Simulation summary

formula, symmetry, theory, result
CuRh₃Y₂, R3̄m, r2SCAN meta-GGA, yttrium 4d occupation number per atom 2.1; EF-referenced center of mass of the occupied Y 4d partial DOS -2.56 eV; rhodium 4d occupation number per atom 8.4; EF-referenced center of mass of the occupied Rh 4d partial DOS -2.47 eV; copper 3d occupation number per atom 9.6; EF-referenced center of mass of the occupied Cu 3d partial DOS -3.14 eV
LiSiF₅, C2/c, r2SCAN meta-GGA, silicon 3p occupation number per atom 0.6; normalized first moment of the occupied Si 3p projected density of states about the VBM -4.63 eV; fluorine 2p occupation number per atom 5.7; normalized first moment of the occupied F 2p projected density of states about the VBM -2.22 eV
Al₃Ni₂Th, P6/mmm, r2SCAN meta-GGA, thorium 6d occupation number per atom 3.0; EF-referenced center of mass of the occupied Th 6d partial DOS -2.47 eV; thorium 5f occupation number per atom 0.5; EF-referenced center of mass of the occupied Th 5f partial DOS -1.68 eV; nickel 3d occupation number per atom 8.9; EF-referenced center of mass of the occupied Ni 3d partial DOS -1.97 eV
LaPdScTe3, P21/m, r²SCAN+rVV10, lanthanum 5d occupation number per atom 2.0; lanthanum 4f occupation number per atom 0.2; EF-referenced center of mass of the occupied La 4f partial DOS -2.04 eV; palladium 4d occupation number per atom 9.4; EF-referenced center of mass of the occupied Pd 4d partial DOS -2.63 eV; scandium 3d occupation number per atom 1.8
Ga₄Co₉La, I4/mcm, r2SCAN meta-GGA, gallium 4s occupation number per atom 1.3; EF-referenced center of mass of the occupied Ga 4s partial DOS -7.24 eV; gallium 4p occupation number per atom 2.6; EF-referenced center of mass of the occupied Ga 4p partial DOS -3.66 eV
NiMnAs₆, C2/m, r2SCAN meta-GGA, manganese 3d occupation number per atom 5.7; EF-referenced center of mass of the occupied Mn 3d partial DOS -3.05 eV; nickel 3d occupation number per atom 8.8; EF-referenced center of mass of the occupied Ni 3d partial DOS -2.90 eV; arsenic 4s occupation number per atom 1.7; EF-referenced center of mass of the occupied As 4s partial DOS -11.39 eV
Li₂Pb₉P₁₂O₄₀, P1̄, r2SCAN meta-GGA, lead 6s occupation number per atom 1.9; normalized first moment of the occupied Pb 6s projected density of states about the VBM -4.83 eV; lead 6p occupation number per atom 0.8; normalized first moment of the occupied Pb 6p projected density of states about the VBM -3.58 eV; phosphorus 3p occupation number per atom 1.1; normalized first moment of the occupied P 3p projected density of states about the VBM -5.57 eV
Pd₅S₂, C2/c, r2SCAN meta-GGA, palladium 4d occupation number per atom 9.2; EF-referenced center of mass of the occupied Pd 4d partial DOS -2.70 eV; sulfur 3p occupation number per atom 4.3; EF-referenced center of mass of the occupied S 3p partial DOS -5.63 eV
BaAg2GeTeSe3, P1, r²SCAN+rVV10, silver 4d occupation number per atom 9.8; normalized first moment of the occupied Ag 4d projected density of states about the VBM -4.50 eV; barium 5p occupation number per atom 6.0; normalized first moment of the occupied Ba 5p projected density of states about the VBM -13.93 eV; germanium 4s occupation number per atom 1.3; normalized first moment of the occupied Ge 4s projected density of states about the VBM -10.61 eV
GaPd₆Ba₂Sb, R3̄m, r2SCAN meta-GGA, barium 5p occupation number per atom 6.0; EF-referenced center of mass of the occupied Ba 5p partial DOS -13.56 eV; palladium 4d occupation number per atom 9.5; EF-referenced center of mass of the occupied Pd 4d partial DOS -2.42 eV; gallium 4s occupation number per atom 1.2; EF-referenced center of mass of the occupied Ga 4s partial DOS -6.72 eV
AuRbI₂Br, C2/m, r²SCAN+rVV10, rubidium 4p occupation number per atom 6.0; normalized first moment of the occupied Rb 4p projected density of states about the VBM -10.46 eV; gold 5d occupation number per atom 9.5; normalized first moment of the occupied Au 5d projected density of states about the VBM -3.58 eV; iodine 5p occupation number per atom 5.3; normalized first moment of the occupied I 5p projected density of states about the VBM -1.92 eV
MnCr₂B₂, P4/mbm, r2SCAN meta-GGA, chromium 3d occupation number per atom 5.2; EF-referenced center of mass of the occupied Cr 3d partial DOS -2.67 eV; manganese 3d occupation number per atom 5.6; EF-referenced center of mass of the occupied Mn 3d partial DOS -2.82 eV; boron 2p occupation number per atom 2.6; EF-referenced center of mass of the occupied B 2p partial DOS -4.67 eV
BaPd4Si12, Im-3, r2SCAN meta-GGA, barium 5p occupation number per atom 5.9; EF-referenced center of mass of the occupied Ba 5p partial DOS -12.83 eV; palladium 4d occupation number per atom 9.2; EF-referenced center of mass of the occupied Pd 4d partial DOS -4.02 eV; silicon 3p occupation number per atom 2.7; EF-referenced center of mass of the occupied Si 3p partial DOS -3.19 eV
Ir₃RhLa₂, R3̄m, r2SCAN meta-GGA, lanthanum 5d occupation number per atom 2.2; EF-referenced center of mass of the occupied La 5d partial DOS -2.98 eV; lanthanum 4f occupation number per atom 0.3; EF-referenced center of mass of the occupied La 4f partial DOS -1.97 eV; rhodium 4d occupation number per atom 8.2; EF-referenced center of mass of the occupied Rh 4d partial DOS -2.44 eV
K₂(HCO₃)F·H₂O, P2₁/m, r2SCAN meta-GGA, potassium 3p occupation number per atom 6.0; normalized first moment of the occupied K 3p projected density of states about the VBM -11.09 eV; hydrogen 1s occupation number per atom 0.4; normalized first moment of the occupied H 1s projected density of states about the VBM -6.69 eV; carbon 2p occupation number per atom 1.5; normalized first moment of the occupied C 2p projected density of states about the VBM -5.47 eV
AlAm3S6, Cmc21, r2SCAN meta-GGA, aluminum 3p occupation number per atom 1.6; americium 6d occupation number per atom 1.9; americium 5f occupation number per atom 6.4; EF-referenced center of mass of the occupied Am 5f partial DOS -1.04 eV; sulfur 3p occupation number per atom 4.6; EF-referenced center of mass of the occupied S 3p partial DOS -2.79 eV